DFT results

* Hf2Mo (space group I4/mmm): r²SCAN main component V_zz of the EFG tensor at Hf 1.62 ×10²¹ V/m², electric field gradient asymmetry η at the hafnium nucleus 0.00, absolute value of the nuclear quadrupole coupling constant of hafnium 132 MHz, highest Hf NQR frequency 28.2 MHz